{"formula": "ordered BaZr0.5Ti0.5O3", "sg": "P4/mmm", "xc": "DFT (PBEsol)", "lowest optical phonon at the zone centre (negative if imaginary) [cm⁻¹]": -270.0, "mean electronic relative permittivity": 5.702, "long-wavelength refractive index (mean over directions)": 2.388}
{"formula": "ordered SnS0.4Se0.4Te0.2", "sg": "R3m", "case": "+1.6% biaxial (10-10) strain at constant perpendicular cell length", "xc": "DFT (PBEsol)", "energy relative to the unstrained cell [meV/atom]": 4.745, "mean in-plane stress, positive in tension [GPa]": 1.719}
{"formula": "Ni2In-type BaF2", "xc": "HSE06 hybrid DFT", "onset of strong absorption (10 per μm) [eV]": 8.945, "reflectance at 589 nm [%]": 5.070, "refractive index at 589 nm": 1.581, "extinction coefficient at 589 nm": 0.000, "refractive index at 193 nm": 1.693, "extinction coefficient at 193 nm": 0.000, "expt.": "BaF2 (Fm-3m): refractive index = 1.4 (at 10000 nm)"}
{"formula": "MnRh", "sg": "Pmma", "xc": "MS-B86bl", "remark": "not the ground state; doubtful", "density of states within about 0.2 eV of the Fermi level [states/eV per atom]": 0.883, "mean Fermi velocity [10⁵ m/s]": 3.642}
{"formula": "CdHg3Zn3Se7", "sg": "R3m", "xc": "HSE06 hybrid DFT", "calculated smallest direct gap [eV]": 0.664, "median energy of the optical transitions [eV]": 5.070}
{"formula": "Ru5CoNi2", "sg": "I4/mmm", "case": "external pressure of 4 GPa", "xc": "DFT (PBEsol)", "volume [Å³/atom]": 12.1}
{"formula": "Ti2CuAl2", "sg": "R3m", "case": "+1% uniaxial strain along [0001]", "xc": "BEEF-vdW", "calculated band gap [eV]": 0.00}
{"formula": "ordered Ga0.5Al0.5P0.75Sb0.25", "sg": "R3m", "xc": "PET-MAD-S 1.6 (machine-learned potential)", "bulk modulus [GPa]": 69}
{"formula": "Cs2PdF6", "sg": "Fm-3m", "xc": "HSE06 hybrid DFT", "calculated smallest direct gap [eV]": 4.759, "shear modulus (Hill average) [GPa]": 6.46, "Young's modulus (Hill average) [GPa]": 16.99, "elastic constant C11 [GPa]": 24.24, "elastic constant C12 [GPa]": 10.78, "elastic constant C44 [GPa]": 6.29}
{"formula": "LiVSe2", "sg": "P-3m1", "case": "external pressure of 4 GPa", "xc": "WC", "density of states within about 0.2 eV of the Fermi level [states/eV per atom]": 0.991, "mean Fermi velocity [10⁵ m/s]": 1.269, "spin polarisation near the Fermi level [%]": 91.02, "largest spin moment on one atom [μB]": 1.808}
{"formula": "Nb2PtNi3", "sg": "Pmm2", "xc": "DFT (PBEsol)", "volume [Å³/atom]": 13.4}
{"formula": "C46H54Si2", "sg": "P-1", "xc": "rVV10", "lowest optical phonon at the zone centre (negative if imaginary) [cm⁻¹]": 29.65}